amorphous In-Zn oxide (In:Zn = 2:1), In atom (neighbours O at 2.05, 2.07, 2.09, 2.18 and 2.24 Å; nearest metal Zn at 2.90 Å; 2.28 Å from the defect) at an O vacancy (charge +2; the missing O was bonded to 4 In; nearest metals In at 2.1 Å, In at 2.3 Å, In at 2.5 Å, In at 2.6 Å and In at 3.3 Å) by r²SCAN (remark: not checked against measurements; a learned potential made the glass; without the cell's charged background, about 0.2 eV higher per unit of positive charge; with the core hole its sign may differ) -> initial-state In 1s binding energy relative to the average for indium in the defect-free film -0.05 eV, initial-state In 1s core-level binding energy shift relative to the same atom in the defect-free structure 0.70 eV